Calculated properties

monoclinic LaMoO$_{4}$ (space group C2/c, no. 15) by MACE-MPA-0 (machine-learned potential) → volume 14.2 Å³/atom
monoclinic InGa$_{3}$P$_{2}$Sb$_{2}$ (space group C2, no. 5) by revPBE0 → computed band gap 1.81 eV